First-principles data

We ran LAK on As1 Br2 Cl1 Sr3 [P4/mmm] ((001) plane strained biaxially by -0.5%) and found that its volume is 34 Å³ per atom.

When S1 Se5 Si1 Sn2 [P3m1] is calculated with rVV10 (remark: without LO-TO splitting), the highest zone-center phonon frequency is 405 cm⁻¹.

We ran MACE-MPA-0 (machine-learned potential) on In3 Mg2 Sc1 [Cmmm] and found that its volume is 23 Å³ per atom.

When Br6 Hg1 Mn1 [C2/m] is calculated with SCAN+rVV10, the volume is 28 Å³ per atom.

When Cu1 Pd3 Pt2 [P4/mmm] is calculated with PET-OMat-S (machine-learned potential), the shear modulus (Hill average) is 52.98 GPa, the Young's modulus (Hill average) is 145.4 GPa, the elastic constant C11 is 283.8 GPa, the elastic constant C12 is 128.0 GPa, the elastic constant C13 is 167.8 GPa and the elastic constant C33 is 213.5 GPa.

When Re1 S3 Se1 W1 [P3m1] is calculated with r²SCAN+D3(BJ), the density of states within about 0.4 eV of the Fermi level is 0.309 states/eV per atom, the spin polarisation near the Fermi level is 54.25 %, the shear modulus (Hill average) is 26.46 GPa, the Young's modulus (Hill average) is 68.43 GPa, the elastic constant C11 is 146.6 GPa and the elastic constant C12 is 85.84 GPa.

We ran SevenNet-l3i5 (machine-learned potential) on IrFeBi2O8 [Cmmm] (remark: without LO-TO splitting) and found that its highest zone-center phonon frequency is 588 cm⁻¹.

We ran DFT (LDA) on Pb4 S1 Se1 Te2 [I4/mmm] (remark: doubtful: it includes the strain energy of another functional's geometry) and found that its energy relative to the P4/mmm order is -14.93 meV/atom.

When S5 Se5 Sn3 Ti2 [Cm] is calculated with r²SCAN+D3(BJ), the lattice constant a is 31.74 Å, the lattice constant b is 3.644 Å, the lattice constant c is 6.031 Å, the density is 4.795 g/cm³, the mean distance to the nearest neighbour is 2.527 Å and the β of the conventional cell is 90.42 °.

When Ca3Sc2O6 [I4/mmm] (on the lattice of Ca3Al2O6) is calculated with hybrid DFT (HSE06), the calculated smallest direct gap is 4.581 eV and the hole mass (harmonic mean over directions) is 1.042 m_e.

When As1 Ga1 In1 Sb1 [Cm] (at 0.5 GPa) is calculated with DFT (PBEsol), the volume is 28 Å³ per atom.

When Ba1 Bi2 Co1 [Cmcm] (AFM, alternating (100) planes) is calculated with DFT (PBEsol), the volume is 27 Å³ per atom.

When Cu1 Sn1 Zr6 [Pm-3] is calculated with AM05, the formation energy is -0.2 eV per atom.

We ran rev-vdW-DF2 on TiSn2S3Se3 [R3] (+2% uniaxial strain along [11-20], other dimensions held) and found that its energy relative to the unstrained cell is 2.687 meV/atom and its uniaxial stress, positive in tension is 1.897 GPa.

We ran MACE-MPA-0 (machine-learned potential) on As2 Ga1 In1 [P3m1] (keeping the InGaP2 lattice) (remark: without LO-TO splitting) and found that its highest zone-center phonon frequency is 277 cm⁻¹.

We ran SevenNet-0+D3(BJ) (machine-learned potential) on Cu2Tl2SiGeSe8 [C2] and found that its formation energy is -0.3 eV per atom.